DFT results

At the r²SCAN level, a neutral gold-site vacancy in Ti₂Au (space group No. 139) (27-site supercell) shows a mean outward shift of the defect site's first shell of neighbours of -0.030 Å and a largest shift of a host atom of 0.050 Å. According to r²SCAN, a neutral silver-site vacancy (site 5 of 7) in ordered Ag₇Sn₀.₅Ge₀.₅ (space group No. 38) (32-site supercell) has a mean outward shift of the defect site's first shell of neighbours of -0.034 Å and a largest shift of a host atom of 0.059 Å. At the r²SCAN level, a neutral tantalum-site vacancy in TaTi₃C₄ (space group No. 65) (48-site supercell) shows a mean outward shift of the defect site's first shell of neighbours of 0.067 Å and a largest shift of a host atom of 0.085 Å. At the r²SCAN level, a neutral platinum-site vacancy (4-fold site) in Sr₂Pt₄Si₃ (space group No. 5) (36-site supercell) shows a mean outward shift of the defect site's first shell of neighbours of -0.012 Å. According to r²SCAN, a neutral palladium-site vacancy (next to 12 Pd) in TaPd₇ (space group No. 12) (32-site supercell) has a mean outward shift of the defect site's first shell of neighbours of -0.018 Å and a largest shift of a host atom of 0.022 Å. At the r²SCAN level, a neutral Ir vacancy in IrCo2Ni (space group I-4m2) (32-atom cell) shows a mean outward shift of the defect site's first shell of neighbours of -0.036 Å and a largest shift of a host atom of 0.058 Å. According to r²SCAN, a neutral hafnium-site vacancy (site 1 of 3) in Hf₅ZrC₆ (space group No. 164) (36-site supercell) has a mean outward shift of the defect site's first shell of neighbours of 0.130 Å and a largest shift of a host atom of 0.137 Å. At the r²SCAN level, a neutral bismuth-site vacancy (site 1 of 2) in Ba₈Bi₅Se (space group No. 82) (28-site supercell) shows a mean outward shift of the defect site's first shell of neighbours of 0.134 Å and a largest shift of a host atom of 0.195 Å. According to r²SCAN, a neutral Sb vacancy (site 2 of 2) in B4PAsSb2 (space group R3m) (32-atom cell) has a mean outward shift of the defect site's first shell of neighbours of 0.213 Å and a largest shift of a host atom of 0.234 Å. At the r²SCAN level, a neutral Ni vacancy (7-fold site) in SrNi3Si2 (space group P63/mmc) (36-atom cell) shows a mean outward shift of the defect site's first shell of neighbours of -0.094 Å and a largest shift of a host atom of 0.271 Å. According to r²SCAN, a neutral Bi vacancy in Y6PdBi2 (space group P31m) (27-atom cell) has a mean outward shift of the defect site's first shell of neighbours of 0.025 Å and a largest shift of a host atom of 0.124 Å. At the GGA-PBEsol level, a neutral nickel-site vacancy (site 5 of 5) in ordered Ni₇Ga₀.₅Al₀.₅ (space group No. 123) (32-site supercell) shows a mean outward shift of the defect site's first shell of neighbours of -0.026 Å and a largest shift of a host atom of 0.074 Å. At the r²SCAN level, a neutral zinc-site vacancy (site 3 of 3) in Ir₆Zn₅Ge (space group No. 65) (36-site supercell) shows a mean outward shift of the defect site's first shell of neighbours of -0.038 Å and a largest shift of a host atom of 0.088 Å. At the r²SCAN+rVV10 level, a neutral sulfur antisite on the tellurium site (site 6 of 6) in ordered W₀.₅Mo₀.₅S₀.₅Te₁.₅ (space group No. 156) (48-site supercell) shows a mean outward shift of the defect site's first shell of neighbours of -0.070 Å and a largest shift of a host atom of 0.072 Å. At the r²SCAN level, a neutral aluminum antisite on the titanium site in TiMo₅Al₂ (space group No. 115) (32-site supercell) shows a mean outward shift of the defect site's first shell of neighbours of 0.006 Å and a largest shift of a host atom of 0.061 Å. At the r²SCAN level, a neutral selenium-site vacancy (4-fold site) in Sn₂Ge₅Se₃Te₄ (space group No. 1) (28-site supercell) shows a mean outward shift of the defect site's first shell of neighbours of -0.421 Å and a largest shift of a host atom of 2.155 Å. According to r²SCAN, a neutral Rh vacancy (10-fold site) in Rh5Sn7 (space group I4mm) (36-atom cell) has a mean outward shift of the defect site's first shell of neighbours of -0.014 Å and a largest shift of a host atom of 0.073 Å. At the r²SCAN level, a neutral zinc-site vacancy (site 2 of 2) in HgZn₂S₃ (space group No. 146) (24-site supercell) shows a mean outward shift of the defect site's first shell of neighbours of -0.066 Å and a largest shift of a host atom of 0.214 Å. At the r²SCAN level, a neutral nitrogen-site vacancy (site 6 of 6) in In₂AlN₃ (space group No. 8) (36-site supercell) shows a mean outward shift of the defect site's first shell of neighbours of 0.085 Å and a largest shift of a host atom of 0.347 Å. At the r²SCAN level, a neutral tellurium-site vacancy (site 5 of 5) in Cd₄Hg₃Se₂Te₅ (space group No. 1) (28-site supercell) shows a mean outward shift of the defect site's first shell of neighbours of -0.156 Å and a largest shift of a host atom of 2.032 Å. At the r²SCAN level, a neutral yttrium-site vacancy in YScIn₂N₄ (space group No. 65) (32-site supercell) shows a mean outward shift of the defect site's first shell of neighbours of 0.136 Å and a largest shift of a host atom of 0.151 Å. At the r²SCAN level, a neutral Ni-on-Pt antisite in MgPt2Ni (space group P4/mmm) (32-atom cell) shows a mean outward shift of the defect site's first shell of neighbours of -0.035 Å and a largest shift of a host atom of 0.056 Å. At the r²SCAN level, a neutral radium-site vacancy in RaPdO₃ (space group No. 186) (30-site supercell) shows a mean outward shift of the defect site's first shell of neighbours of 0.071 Å and a largest shift of a host atom of 0.103 Å. At the r²SCAN level, a neutral Zr-on-Ti antisite in HfZr2TiN4 (space group I-4m2) (32-atom cell) shows a mean outward shift of the defect site's first shell of neighbours of 0.049 Å and a largest shift of a host atom of 0.053 Å. At the r²SCAN level, a neutral antimony antisite on the arsenic site (site 1 of 3) in Al₇P₃As₃Sb (space group No. 44) (28-site supercell) shows a mean outward shift of the defect site's first shell of neighbours of 0.130 Å and a largest shift of a host atom of 0.137 Å. At the r²SCAN+rVV10 level, a neutral tellurium-site vacancy (site 1 of 4) in SnGe₆Se₃Te₄ (space group No. 8) (42-site supercell) shows a mean outward shift of the defect site's first shell of neighbours of -0.327 Å and a largest shift of a host atom of 0.689 Å. According to r²SCAN+D3(BJ), a neutral selenium antisite on the tin site (next to 5 S and 1 Se) in HfSn₃S₇Se (space group No. 8) (24-site supercell) has a mean outward shift of the defect site's first shell of neighbours of -0.015 Å and a largest shift of a host atom of 0.054 Å. According to r²SCAN, a neutral Si-on-Mg antisite in Mg6SiO8 (space group Fm-3m) (60-atom cell) has a mean outward shift of the defect site's first shell of neighbours of 0.090 Å and a largest shift of a host atom of 0.239 Å. At the r²SCAN level, a neutral bismuth antisite on the lithium site in LiRuBi₂O₆ (space group No. 14) (40-site supercell) (remark: not the ground state) shows a mean outward shift of the defect site's first shell of neighbours of 0.083 Å and a largest shift of a host atom of 0.223 Å. According to GGA-PBEsol, a neutral Cu vacancy (site 3 of 3) in PtCu5Zn6 (space group Immm) (36-atom cell) has a mean outward shift of the defect site's first shell of neighbours of -0.036 Å and a largest shift of a host atom of 0.112 Å. At the r²SCAN level, a neutral sulfur-site vacancy in YAgS₂ (space group No. 113) (32-site supercell) shows a mean outward shift of the defect site's first shell of neighbours of -0.407 Å and a largest shift of a host atom of 1.272 Å. At the GGA-PBEsol level, a neutral gallium antisite on the hafnium site (site 1 of 2) in Hf₄GaAsN₂ (space group No. 187) (32-site supercell) shows a mean outward shift of the defect site's first shell of neighbours of 0.259 Å and a largest shift of a host atom of 0.259 Å.